DFT results

Nb4GaS8 (F-43m, No. 216)
functional: B3LYP
site-resolved spin magnetic moment of Nb: 0.00 μB

half-Heusler FeNbSb
functional: BLYP
site-resolved spin magnetic moment of Nb: 0.00 μB
site-resolved spin magnetic moment of Fe: 0.00 μB

C15 Co2Nb (Fd-3m, No. 227)
functional: r²SCAN+D4
site-resolved spin magnetic moment of Nb: 0.29 μB
site-resolved spin magnetic moment of Co: 1.59 μB